compound	system	functional	remark	log₁₀ of the equilibrium fractional surface coverage of the undissociated molecule at 250 °C, reactions excluded
amorphous HfO2 with 6.7 OH per nm²	trichloro(cyclopentadienyl)hafnium adsorbed on a full inhibitor layer of butanethiol (bound by BuSH + OH* → C4H9S* + H2O; 3.3 per nm²), less one molecule per cell,, 1.19 nm² cell, gas at 10 Pa	transition-state theory on optB88-vdW//r²SCAN+rVV10	not checked against measurements; one patch of a glass that a learned potential made; with estimated vibrations	-0.1